O interstitial close to the Si(111)/SiO2 interface, depth 0.5 Å in Si (interface 2), bonded to 2 Si in charge state 0 and to 2 Si in charge state -2 by TASK (remark: one site in one model; one charge is only metastable; its depth differs with its charge; the same calculation in HSE06 missed its lab check) => (0/-2) charge transition level above the Si VBM 2.47 eV
V_Si near the Si3N4/Si(001) interface, 3.8 Å deep in Si, measured from interface 1 by HSE06 (remark: one site in one model; the defect moves or rebonds away from this site; includes a wider rearrangement of the stack; its rebonding leaves an atom further out short of a bond; this method missed its lab check) => (-1/-2) charge transition level above the Si VBM 0.98 eV